Simulation summary

formula	system	method	remark	result
atomic tantalum adsorbed on Al-terminated Al3Ta(110)	-	r²SCAN+rVV10//rev-vdW-DF2	the same calculation in rev-vdW-DF2 missed its lab check	E_form relative to bulk Ta 2.41 eV
Ir(Me-amd)(CO) adsorbed on Al/Ir-terminated IrAl(110)	Me-amd: N,N'-dimethylacetamidinate	r²SCAN+rVV10//rev-vdW-DF2	the same calculation in rev-vdW-DF2 missed its lab check	formation energy E_f with respect to solid iridium and gaseous CH4, NH3, H2O and H2 5.25 eV